{"compound": "rhombohedral BaCo₂As₂O₈(01-15)", "space_group": "R-3", "system": "outermost layer O, subsurface O", "method": "r²SCAN+U", "Co magnetic moment (topmost sites, within atomic spheres) [μB]": 2.50}